{"compound": "monoclinic ZrO2(-111), hydroxylated (4.5 bridging OH per nm²)", "system": "tricarbonyl(trimethylenemethane)ruthenium adsorbed on a full inhibitor layer of butylphosphonic acid (bound by BuPO3H2 + OH* → PC4H10O3* + H2O; 4.5 per nm²), less one molecule per cell,, 1.33 nm² cell", "method": "optB88-vdW//r²SCAN+rVV10", "remark": "not checked against measurements; the reference layer relaxed to a lower form", "molecular adsorption energy (negative if bound) [eV]": -0.77}